{"formula": "Li2Ni3SbO8", "sg": "R-3m", "case": "+1.5% biaxial strain in the (0001) plane", "xc": "PBE", "net magnetic moment μ [Bohr magnetons per atom]": 0.21}
{"formula": "rhombohedral iron trifluoride", "case": "+3% biaxial strain in the (0001) plane", "xc": "HSE03", "net magnetic moment μ [Bohr magnetons per atom]": 0.00}